Computed values

Within LDA, a sheet of bismuth telluride (No. 166) (2-layer) is found to have an ionization potential (IP) of 5.2 eV. In the lab, Bi2Te3 (R-3m) shows an ionisation energy of 5.3 eV (photoemission threshold).
Mn2VPO7 (No. 8) was studied in HSE03, where its magnetic moment per atom equals 0.9 μB/atom.